Calculated properties

When a sheet of LaYGeI2 (R3m) (1 layer) is calculated with SevenNet-0+D3(BJ) (machine-learned potential), the cleavage energy Ecl is 0.19 J m⁻².